DFT results

r2SCAN + Landauer transport predicts that Si impurity at the bcc Mo Σ5 (310)[001] symmetric tilt GB (substituting for Mo, 6.37 solute atoms per nm²) (remark: this method missed its lab check on pure metals' clean boundaries; the solute changed the boundary's structure) has an additional specific resistance due to the solute of 0.54 fΩ m², a RA product of 1.21 fΩ m², a mean electron reflectance of 59.7 % and an areal Landauer conductance of 0.4949 ×10¹⁵ S/m².